At the r²SCAN+rVV10 level, Zn₃Al₂Ge₃As₈ in I4̄3m shows a crystal density of 4.92 g/cm^3, a decomposition energy (negative if stable) of 46 meV/atom and a cohesive energy of 3.34 eV per atom.
According to r²SCAN, a V_N (q = 0) center in YZr₂N₃ in I4/mmm has a change in net magnetic moment per vacancy of 0.00 μ_B.